Calculated properties

[DD-PBE0 on HSE06 geometries] baddeleyite (zirconium oxide), Ag_Zr, charge -2, spin 1/2, about C1 symmetry, nucleus: Ag with 4 O at 2.07 to 2.21 Å, part of the defect and with the most spin: integrated spin magnetization in the atom's Voronoi volume = 0.514 electrons
[PBEsol on HSE06 geometries] hafnon (hafnium orthosilicate), Ni_Hf, charge 0, spin 1, about C1 symmetry, nucleus: Si with 4 O at 1.61 to 1.64 Å, 3.58 Å from the atom with the most spin: integrated spin magnetization in the atom's Voronoi volume = 0.005 electrons
[r2SCAN on HSE06 geometries] monoclinic hafnium dioxide [P21/c, no. 14], W_Hf-Zr_Hf associate, charge +1, spin 1/2, about C1 symmetry, nucleus: Hf with 7 O at 2.04 to 2.28 Å, 3.41 Å from the atom with the most spin: integrated spin magnetization in the atom's Voronoi volume = 0.008 electrons
[PBEsol on HSE06 geometries] hexagonal La2O3 [P-3m1], Sr on La's site next to Y on La's site, charge 0, spin 1/2, about C1 symmetry, nucleus: La with 7 O at 2.36 to 2.73 Å, 2.66 Å from the atom with the most spin (remark: a lower, rearranged state exists): integrated spin magnetization in the atom's Voronoi volume = -0.006 electrons
[PBEsol on HSE06 geometries] 4H-SiC [P63mc], Ga on Si's site next to interstitial C, 4H polytype, charge 0, spin 1/2, on the quasi-cubic site of Si, about Cs symmetry, nucleus: Si with 4 C at 1.86 to 1.90 Å, 3.27 Å from the atom with the most spin, mean of 2 alike: integrated spin magnetization in the atom's Voronoi volume = 0.008 electrons
[HSE06] wurtzite AlN [P63mc], S on N's site, charge 0, spin 1/2, about Cs symmetry, nucleus: Al with 4 N at 1.86 to 1.90 Å, 4.99 Å from the atom with the most spin, mean of 2 alike: integrated spin magnetization in the atom's Voronoi volume = 0.011 electrons, site-projected net spin of s character (PAW sphere) = 0.004 electrons, p contribution to the site's PAW-sphere spin magnetisation = 0.003 electrons, integrated d spin density inside the atomic PAW sphere = 0.001 electrons
[HSE06] C-type yttrium(III) oxide, F_O-Hf_Y associate, charge -2, spin 1, on the Y site with 6 O at a mean 2.28 Å, about C1 symmetry, nucleus: Y with 5 O at 2.23 to 2.38 Å, with the most spin: integrated spin magnetization in the atom's Voronoi volume = 0.211 electrons, site-projected net spin of s character (PAW sphere) = 0.010 electrons, p contribution to the site's PAW-sphere spin magnetisation = 0.039 electrons, integrated d spin density inside the atomic PAW sphere = 0.090 electrons, atomic f spin population ρf (PAW sphere) = 0.005 electrons
[PBEsol on HSE06 geometries] diamond cubic elemental silicon, Au_Si-In_Si associate, charge -1, spin 1/2, about Cs symmetry, nucleus: Si with 3 Si at 2.32 to 2.36 Å and 1 Au at 2.38 Å, with the most spin, mean of 2 alike: integrated spin magnetization in the atom's Voronoi volume = 0.138 electrons